Calculated properties

When monoclinic carbon tetrabromide (external pressure of 8 GPa) is calculated with r2SCAN+D3(BJ) (remark: without LO-TO splitting), the top optical phonon is 679 cm⁻¹.

We ran MACE-MPA-0 (machine-learned potential) on Zr$_{2}$MnSi$_{2}$ (space group C2/m, no. 12) and found that its lowest optical phonon at the zone centre (negative if imaginary) is 106.2 cm⁻¹.